Calculations on the gas-phase dissociative electron attachment e⁻ + SiMe2I → SiMe2⁻ + I with B2GP-PLYP-D3(BJ)//ωB97X-D3(BJ) (remark: not checked against measurements) yield a 0 K thermochemical limit for the reaction of 2.01 eV. Calculations on one Ne atom in Si3N4 with an amorphous structure (lowest-energy site in one cell, centered 2.43 Å from the nearest atom of the pristine glass, shortest contact Ne–N 2.50 Å) with rev-vdW-DF2 on r2SCAN+rVV10 geometries (remark: not checked against measurements; a learned potential made the glass) yield a solution energy (relative to the free gas, negative if bound) of 0.43 eV. With PBEsol + dilute-defect thermodynamics, we obtain for the point defect Sc_Si in orthorhombic ScSi (scandium monosilicide) (space group Cmcm) (remark: not checked against measurements) an effective formation energy at 300 °C in the stoichiometric crystal of 4.18 eV, an apparent activation energy of defect formation at 300 °C for a 0.2 at.% Sc excess of -0.04 eV and an apparent activation energy of defect formation at 300 °C for a 0.2 at.% Si excess of 6.80 eV. With HSE06 on r2SCAN geometries, we obtain for a hydroxyl's H at interstitial H (charge +1) in amorphous Ga-Zn oxide (Ga:Zn = 1:5) (remark: such values missed their lab check, which had only other elements; a learned potential made the glass; some sites include a lasting rearrangement of the glass) an avg. absolute ²H QCC (C_Q, 8 sites) of 0.261 MHz, a smallest absolute ²H quadrupole coupling constant C_Q among 8 sites of 0.187 MHz, a max. absolute ²H QCC (C_Q, 8 sites) of 0.299 MHz and a 1σ width of the distribution of ²H quadrupolar coupling (C_Q) magnitudes over 8 sites of 0.047 MHz. With ωB97M-V/SMD//B3LYP-D4, we obtain for the third transition state in the aqueous oxidation of the Si-Si bond of SiH2(OH)-Si(SiH3)2GeH3 (a cluster model of SiGe) by H2O2 (3 further explicit waters, etchant at 1 mol/L, multistep oxidation; at this point: Si-O forms, Si-Si breaks, O-O breaks and H transfer) a WBI(Si–Si_leaving) of 0.66, a central Si atomic charge (IAO) of 1.03 e and an intrinsic atomic orbital (IAO) charge of the departing silicon of -0.14 e. Calculations on an O atom (bonded to 1 In, 2 Ga and 1 Zn at 2.00 to 2.10 Å) in amorphous In-Ga-Zn-O (In:Ga:Zn = 1:2:1) (pristine, quenched model 1) with r²SCAN (remark: such values missed their lab check; a learned potential made the glass; the sign means little, as η is near 1) yield a NQCC C_Q for ¹⁷O of 2.47 MHz and a quadrupolar asymmetry of 0.99. With CCSD(T)//ωB97X-D3(BJ), we obtain for the electron-induced loss of a singly charged iodine cation from gas-phase ZrCl2I leaving neutral ZrCl2 and 2 free electrons (remark: not checked against measurements; includes a large, rough spin-orbit shift) a 0 K thermochemical limit for the reaction of 14.02 eV. With transition-state theory on r2SCAN+rVV10, we obtain for the reaction O-H* + Ru(EtCp)2 → O-Ru(EtCp)* + EtCpH (Ru(EtCp)2 = bis(ethylcyclopentadienyl)ruthenium) at a full inhibitor layer of aniline (bound by aniline + OH* → C6H6N* + H2O; 3.9 per nm²), less one molecule per cell, on a-Ta2O5 slab with 4.7 surface OH per nm² (lateral cell area 1.27 nm², under 10 Pa of gas) (remark: not checked against measurements; crowded by its periodic images; from a constrained structure, not a true saddle; one patch of a glass that a learned potential made; the product can fall back, so it assumes a further step that takes 1 s; the slab has a lower form; with estimated vibrations) a log10 of the site-normalized net reaction rate in s⁻¹ at 150 °C, with competing channels neglected of -19.5, a log10 of the site-normalized net reaction rate in s⁻¹ at 250 °C, with competing channels neglected of -15.8 and a log10 of the site-normalized net reaction rate in s⁻¹ at 350 °C, with competing channels neglected of -12.5. With B2GP-PLYP-D3(BJ)//ωB97X-D3(BJ), we obtain for the gas-phase ion-pair formation e⁻ + AsH2(OtBu) → AsH2⁻ + OtBu⁺ (rearranged) + e⁻ (remark: not checked against measurements) a 0 K thermochemical limit for the reaction of 7.54 eV. With rev-vdW-DF2, we obtain for SnBr4 adsorbed on bare Cu(111) (coverage 1.14 per nm², reacted: split into SnBr2 (on Cu) and 2 × Br (on Cu), 2 Br-Sn bonds opened) (remark: the same calculation in r2SCAN+rVV10 missed its lab check) an energy change on reactive adsorption of the gas-phase molecule (negative if exothermic) of -3.78 eV. With r2SCAN-D4//ωB97X-D3(BJ), we obtain for the gas-phase dissociative ionization e⁻ + BCl(OtBu) → BCl + OtBu⁺ (rearranged) + 2 e⁻ (remark: not checked against measurements) a 0 K thermochemical limit for the reaction of 10.37 eV. With r2SCAN on HSE06 geometries, we obtain for the V_Si–Al_Si center in Si (silicon) (charge 0, spin 1/2, about C2h symmetry, nucleus: Si with 3 Si at 2.35 to 2.40 Å and 1 Al at 2.78 Å, 3.69 Å from the atom with the most spin, mean of 4 alike) (remark: sensitive to the k-mesh; rough, as it's sensitive to the k-mesh; the isotropic part lacks core polarization) an isotropic ²⁹Si hyperfine parameter A_iso of -48.1 MHz and a ²⁹Si anisotropic hyperfine parameter b (with A∥ = a + 2b) of -6.28 MHz.